Computed values

wurtzite GaN with Mg on 8.33% of the cation sites and Ta on 4.17% of the cation sites, stress-free, one quasi-random Ga42Mg4Ta2N48 cell by r2SCAN (remark: the same calculation in HSE06 missed its lab check) -> theoretical bandgap energy (counting any defect levels) 2.29 eV
perovskite-phase SrTiO3 with 2 neodymium substituted for strontium and 1 strontium vacancy for every 4 formula units, most stable configuration found, cell and ions fully relaxed, Cm symmetry by HSE06 on r2SCAN+rVV10 geometries (remark: not checked against measurements; 4f levels left out) -> theoretical bandgap energy 3.77 eV
polar orthorhombic (Pca21) ZrO2 with Gd on 6.25% of the cation sites and compensating vacancies on 1.56% of the O sites, (111) film at 0% biaxial strain, one quasi-random Zr30Gd2O63 cell by HSE06 on r2SCAN+rVV10 geometries (remark: not checked against measurements; 4f levels left out) -> theoretical bandgap energy (counting any defect levels) 5.05 eV
zinc blende GaN co-doped with 16.7% Zn and 8.33% Ta on the cation sites, fully relaxed Ga36Zn8Ta4N48 supercell, one special quasi-random structure by PBEsol (remark: the same calculation in HSE06 missed its lab check) -> theoretical bandgap energy (counting any defect levels) 0.80 eV